Calculated properties

Calculations on interstitial H in amorphous In-Ga-Zn oxide (In:Ga:Zn = 1:1:2) with HISS (remark: a learned potential made the glass; not checked against measurements; some of its traps are shallow in r2SCAN, and may ionise in a larger cell) yield a standard deviation over samples of the +1/-1 transition level, between each charge's most stable site of 0.21 eV.

With r2SCAN, we obtain for amorphous indium gallium zinc oxide (In:Ga:Zn = 3:1:2 in atomic ratio) with interstitial hydrogen (remark: a learned potential made the glass; not checked against measurements; the RPA puts such levels lower in energy) a standard deviation σ over samples of the transition energy level ε(+1/-1), based on the energetically preferred site of each charge state, with q = -1 limited to hydride geometries of 0.12 eV.

With HSE06 (relaxed in HSE06), we obtain for hydrogen interstitial in melt-quenched amorphous InGaZnO₄ (270 K/ps) (remark: a learned potential made the glass; not checked against measurements; the RPA puts such levels lower in energy) a standard deviation σ over samples of the transition energy level ε(+1/-1), based on the energetically preferred site of each charge state, with q = -1 limited to hydride geometries of 0.13 eV.

Calculations on interstitial H in non-crystalline Ga-Zn oxide of metal ratio Ga:Zn = 1:2 with DD-PBE0 (remark: a learned potential made the glass; not checked against measurements) yield a standard deviation σ over samples of the transition energy level ε(+1/-1), based on the energetically preferred site of each charge state, with q = -1 limited to hydride geometries of 0.22 eV and a standard deviation over samples of the +1/-1 transition level, between each charge's most stable site of 0.22 eV.

With r2SCAN, we obtain for amorphous indium gallium zinc oxide (In:Ga:Zn = 3:2:1 in atomic ratio) with interstitial hydrogen (remark: a learned potential made the glass; not checked against measurements; the RPA puts such levels lower in energy; some of its traps are shallow in r2SCAN, and may ionise in a larger cell) a standard deviation over samples of the +1/-1 transition level, between each charge's most stable site of 0.15 eV.

Calculations on interstitial H in non-crystalline In-Ga oxide of metal ratio In:Ga = 1:5 with HSE06 (remark: a learned potential made the glass; not checked against measurements; the RPA puts such levels lower in energy) yield a standard deviation σ over samples of the transition energy level ε(+1/-1), based on the energetically preferred site of each charge state, with q = -1 limited to hydride geometries of 0.19 eV and a standard deviation over samples of the +1/-1 transition level, between each charge's most stable site of 0.19 eV.

Calculations on V_O in a-In-Ga-Zn-O (In:Ga:Zn = 5:1:6) with r2SCAN (remark: a learned potential made the glass; not checked against measurements; the RPA puts such levels lower in energy; some of its traps are shallow in r2SCAN, and may ionise in a larger cell) yield a standard deviation over samples of the +2/0 transition level, between each charge's most stable site of 0.10 eV.

With DD-PBE0, we obtain for an O vacancy in amorphous In-Ga-Zn oxide (In:Ga:Zn = 10:1:1) (remark: a learned potential made the glass; not checked against measurements; some of its traps are shallow in r2SCAN, and may ionise in a larger cell) a standard deviation over samples of the +2/0 transition level, between each charge's most stable site of 0.15 eV.

Calculations on V_O defect in amorphous In-Zn oxide, In/Zn = 1/3 with HISS (remark: a learned potential made the glass; not checked against measurements; some of its traps are shallow in r2SCAN, and may ionise in a larger cell) yield a standard deviation over samples of the +2/0 transition level, between each charge's most stable site of 0.21 eV.

Calculations on amorphous indium gallium zinc oxide (In:Ga:Zn = 3:1:1 in atomic ratio) with interstitial hydrogen with DD-PBE0 (remark: a learned potential made the glass; not checked against measurements; some of its traps are shallow in r2SCAN, and may ionise in a larger cell) yield a standard deviation over samples of the +1/-1 transition level, between each charge's most stable site of 0.14 eV.

Calculations on V_O in a-In-Ga-Zn-O (In:Ga:Zn = 2:1:1) with HSE06 (remark: a learned potential made the glass; not checked against measurements; the RPA puts such levels lower in energy) yield a standard deviation over samples of the +2/0 transition level, between each charge's most stable site of 0.14 eV.

With HSE06, we obtain for V_O in a-In-Ga-Zn-O (In:Ga:Zn = 4:1:1) (remark: a learned potential made the glass; not checked against measurements; the RPA puts such levels lower in energy; some of its traps are shallow in r2SCAN, and may ionise in a larger cell) a standard deviation over samples of the +2/0 transition level, between each charge's most stable site of 0.17 eV.

With HSE06 (relaxed in HSE06), we obtain for amorphous indium gallium zinc oxide (In:Ga:Zn = 1:1:4 in atomic ratio) with interstitial hydrogen (remark: a learned potential made the glass; not checked against measurements; the RPA puts such levels lower in energy) a standard deviation σ over samples of the transition energy level ε(+1/-1), based on the energetically preferred site of each charge state, with q = -1 limited to hydride geometries of 0.17 eV.

Calculations on V_O defect in amorphous In-Zn oxide, In/Zn = 2/1 with HISS (remark: a learned potential made the glass; not checked against measurements; some of its traps are shallow in r2SCAN, and may ionise in a larger cell) yield a standard deviation over samples of the +2/0 transition level, between each charge's most stable site of 0.16 eV.

With HISS, we obtain for missing oxygen atom in the amorphous In₂O₃ network (remark: a learned potential made the glass; not checked against measurements; some of its traps are shallow in r2SCAN, and may ionise in a larger cell) a standard deviation over samples of the +2/0 transition level, between each charge's most stable site of 0.15 eV.

Calculations on V_O defect in amorphous In-Zn oxide, In/Zn = 1/5 with DD-PBE0 (remark: a learned potential made the glass; not checked against measurements; some of its traps are shallow in r2SCAN, and may ionise in a larger cell) yield a standard deviation over samples of the +2/0 transition level, between each charge's most stable site of 0.21 eV.

With r2SCAN, we obtain for interstitial H in amorphous In-Ga-Zn oxide (In:Ga:Zn = 2:3:1) (remark: a learned potential made the glass; not checked against measurements; the RPA puts such levels lower in energy) a standard deviation σ over samples of the transition energy level ε(+1/-1), based on the energetically preferred site of each charge state, with q = -1 limited to hydride geometries of 0.09 eV.

With DD-PBE0, we obtain for an O vacancy in amorphous In-Ga-Zn oxide (In:Ga:Zn = 1:2:1) (remark: a learned potential made the glass; not checked against measurements) a standard deviation over samples of the +2/0 transition level, between each charge's most stable site of 0.19 eV.

With HSE06 (relaxed in HSE06), we obtain for interstitial H in amorphous In-Zn oxide (In:Zn = 1:1) (remark: a learned potential made the glass; not checked against measurements; the RPA puts such levels lower in energy; some of its traps are shallow in r2SCAN, and may ionise in a larger cell) a standard deviation over samples of the +1/-1 transition level, between each charge's most stable site of 0.22 eV.

Calculations on missing oxygen atom in the amorphous Ga₂O₃ network with HSE06 (relaxed in HSE06) (remark: a learned potential made the glass; not checked against measurements; the RPA puts such levels lower in energy) yield a standard deviation over samples of the +2/0 transition level, between each charge's most stable site of 0.16 eV.

With DD-PBE0, we obtain for V_O defect in amorphous Ga-Zn oxide, Ga/Zn = 1/5 (remark: a learned potential made the glass; not checked against measurements) a standard deviation over samples of the +2/0 transition level, between each charge's most stable site of 0.16 eV.

With HSE06 (relaxed in HSE06), we obtain for interstitial H in amorphous In-Ga-Zn oxide (In:Ga:Zn = 1:3:2) (remark: a learned potential made the glass; not checked against measurements; the RPA puts such levels lower in energy) a standard deviation σ over samples of the transition energy level ε(+1/-1), based on the energetically preferred site of each charge state, with q = -1 limited to hydride geometries of 0.14 eV.

With HSE06 (relaxed in HSE06), we obtain for amorphous indium gallium zinc oxide (In:Ga:Zn = 2:1:2 in atomic ratio) with interstitial hydrogen (remark: a learned potential made the glass; not checked against measurements; the RPA puts such levels lower in energy) a standard deviation σ over samples of the transition energy level ε(+1/-1), based on the energetically preferred site of each charge state, with q = -1 limited to hydride geometries of 0.06 eV.

With r2SCAN, we obtain for interstitial H in non-crystalline In-Ga oxide of metal ratio In:Ga = 1:2 (remark: a learned potential made the glass; not checked against measurements; the RPA puts such levels lower in energy) a standard deviation σ over samples of the transition energy level ε(+1/-1), based on the energetically preferred site of each charge state, with q = -1 limited to hydride geometries of 0.09 eV and a standard deviation over samples of the +1/-1 transition level, between each charge's most stable site of 0.09 eV.

Calculations on V_O in a-In-Ga-Zn-O (In:Ga:Zn = 4:2:3) with HISS (remark: a learned potential made the glass; not checked against measurements) yield a standard deviation over samples of the +2/0 transition level, between each charge's most stable site of 0.14 eV.

Calculations on amorphous indium gallium zinc oxide (In:Ga:Zn = 2:2:1 in atomic ratio) with interstitial hydrogen with DD-PBE0 (remark: a learned potential made the glass; not checked against measurements) yield a standard deviation σ over samples of the transition energy level ε(+1/-1), based on the energetically preferred site of each charge state, with q = -1 limited to hydride geometries of 0.12 eV.

Calculations on amorphous indium gallium zinc oxide (In:Ga:Zn = 1:4:1 in atomic ratio) with interstitial hydrogen with HISS (remark: a learned potential made the glass; not checked against measurements; some of its traps are shallow in r2SCAN, and may ionise in a larger cell) yield a standard deviation over samples of the +1/-1 transition level, between each charge's most stable site of 0.15 eV.